Compound, Symmetry, Theory, Result, measured
BaZrSi3O9, P-6c2, r²SCAN, ρ_calc 3.78 g cm⁻³; formation energy with respect to competing phases -10 meV/atom; crystal binding energy relative to isolated atoms 6.67 eV atom⁻¹, "density 3.82 g/cm³ (bazirite, natural mineral)"
orthorhombic LaInO3, Pnma, r²SCAN, ρ_calc 7.12 g cm⁻³; formation energy with respect to competing phases -31 meV/atom; crystal binding energy relative to isolated atoms 5.77 eV atom⁻¹, -
Zn5O2(AsO4)2, "P-1, No. 2", r²SCAN+U+rVV10, ρ_calc 5.61 g cm⁻³, -
Cu2HgSiTe2Se2, "C2, No. 5", r²SCAN+rVV10, ρ_calc 6.44 g cm⁻³; formation energy with respect to competing phases 31 meV/atom; crystal binding energy relative to isolated atoms 3.25 eV atom⁻¹, -
Cd2Zn2TeS3, "C2, No. 5", r²SCAN+rVV10, ρ_calc 5.00 g cm⁻³; formation energy with respect to competing phases 55 meV/atom; crystal binding energy relative to isolated atoms 2.98 eV atom⁻¹, -
Ni-Pd compound Ni7Pd3, "C2/m, No. 12", OFR2, ρ_calc 10.28 g cm⁻³; electronic DOS g(EF) 1.42 per eV per atom, -
cerium chromium nitride (CeCrN2), "P21/c, No. 14", r²SCAN, ρ_calc 7.40 g cm⁻³; formation energy with respect to competing phases 55 meV/atom; crystal binding energy relative to isolated atoms 5.53 eV atom⁻¹, -
thulium cobalt silicide (TmCoSi2), "Cmcm, No. 63", r²SCAN, ρ_calc 7.56 g cm⁻³; formation energy with respect to competing phases 6 meV/atom; electronic DOS g(EF) 0.42 per eV per atom, -
GeSeS, "I212121, No. 24", r²SCAN, ρ_calc 3.87 g cm⁻³; formation energy with respect to competing phases 10 meV/atom; crystal binding energy relative to isolated atoms 3.46 eV atom⁻¹, GeSeS (α): density 4 g/cm³
copper scandium oxide (Cu3ScO6), "Cmmm, No. 65", r²SCAN+U, ρ_calc 5.41 g cm⁻³; formation energy with respect to competing phases 123 meV/atom, -
Hf3N4 (hafnium(IV) nitride), "Pnma, No. 62", r²SCAN+rVV10, ρ_calc 12.32 g cm⁻³; crystal binding energy relative to isolated atoms 7.49 eV atom⁻¹, "Hf3N4 (cubic (c-Hf3N4), I-43d): density 13.06 g/cm³"
gadolinium tungsten oxide (Gd2W4O15), "P21/c, No. 14", r²SCAN+U, ρ_calc 6.24 g cm⁻³; formation energy with respect to competing phases 28 meV/atom, -
Sr-Hg compound SrHg5, "P6/mmm, No. 191", r²SCAN, ρ_calc 10.95 g cm⁻³; formation energy with respect to competing phases 105 meV/atom; crystal binding energy relative to isolated atoms 0.91 eV atom⁻¹; electronic DOS g(EF) 0.42 per eV per atom, -
Ca2(O2)F2, "P-3m1, No. 164", r²SCAN+rVV10, ρ_calc 3.08 g cm⁻³; formation energy with respect to competing phases 100 meV/atom; crystal binding energy relative to isolated atoms 5.14 eV atom⁻¹, -
Li2Zn(CO3)2, "R-3, No. 148", r²SCAN+rVV10, ρ_calc 3.38 g cm⁻³; formation energy with respect to competing phases 17 meV/atom; crystal binding energy relative to isolated atoms 5.24 eV atom⁻¹, -
hafnium copper nitride (Hf2CuN), "Cmcm, No. 63", r²SCAN, ρ_calc 12.55 g cm⁻³; formation energy with respect to competing phases 44 meV/atom; crystal binding energy relative to isolated atoms 6.40 eV atom⁻¹; electronic DOS g(EF) 0.35 per eV per atom, -